First-principles data

According to DFT-HSE06, monoclinic Hf1 N1 O3 Ta1 (space group P21) has an electronic part of the relative permittivity (εel) of 5.50, a lowest zone-centre optical mode frequency of 126 cm-1 and a maximum zone-center phonon frequency with LO-TO splitting of 833 cm-1.